We ran HSE06 hybrid DFT on a (11-20)-oriented surface of C4Nb2TaW [R3m, rhombohedral] (6.3 Å film) (remark: doubtful: it includes the strain energy of another functional's geometry) and found that its surface energy per unit area is 3.14 J m-2.
We ran HSE06 hybrid DFT on a (100)-oriented surface of MoTa7 [I4/mmm, tetragonal] (4.6 Å film) (remark: doubtful: it includes the strain energy of another functional's geometry) and found that its surface energy per unit area is 2.71 J m-2.
We ran DFT (PBEsol) on the (11-20) surface of GaAl3As3Sb [P3m1] (4.1 Å film) and found that its surface energy per unit area is 0.55 J m-2.
When the (100) surface of LaCo2AsN [Cmcm] (5.6 Å film) is calculated with DFT (PBEsol), the surface energy per unit area is 1.66 J m-2.
We ran DFT (PBEsol) on a (001)-oriented surface of AgTe8V4 [F-43m, cubic] (5.4 Å film) and found that its surface energy per unit area is 0.38 J m-2.
We ran r2SCAN meta-GGA on a (10-10)-oriented surface of Sc2TiZn6 [P6/mmm, hexagonal] (19.2 Å film) and found that its surface energy per unit area is 1.64 J m-2.
We ran DFT (PBEsol) on a (110)-oriented surface of CuIn3 [P21/m, monoclinic] (3.5 Å film) and found that its surface energy per unit area is 0.71 J m-2.
When the (010) surface of K2Ag2GeSe4 [Fddd] (13.7 Å film) is calculated with DFT (PBEsol), the surface energy per unit area is 0.25 J m-2.